First-principles data

SnIn4Sb2Se (I-42m, #121) was studied in r2SCAN meta-GGA, where its bulk modulus B_0 equals 42 GPa. Pt3SrB (P4mm, #99) was studied in r2SCAN meta-GGA, where its bulk modulus B_0 equals 157 GPa. IrCa6O (P-31m, #162) was studied in r2SCAN meta-GGA, where its bulk modulus B_0 equals 24 GPa. Cu3Au-type Pt3Mn was studied in BLYP, where its bulk modulus B_0 equals 168 GPa. Within EAM (force field), TiAg4Cu5 (P3m1) is found to have a bulk modulus B_0 of 111 GPa. InYOS2 (P4/nmm, #129) was studied in r2SCAN meta-GGA, where its bulk modulus B_0 equals 85 GPa. Within PET-OMat-S (machine-learned potential), Ru3IrZr2 (R-3m, #166) is found to have a bulk modulus B_0 of 223 GPa. Within GGA-PBEsol, Cs2CuBiCl6 (I4/mmm) (on the lattice of Cs2CuAuCl6) is found to have a bulk modulus B_0 of 39 GPa.